Calculated properties

formula & space group & functional & remark & mixing energy relative to Sr$_{3}$SeTe$_{2}$ and Sr$_{3}$SeS$_{2}$ in the P$\bar{3}$m1 structure [meV atom⁻¹] \\
\hline
Sr3SeTeS & No. 12 & LDA & doubtful: it includes the strain energy of another functional's geometry & 38.31 \\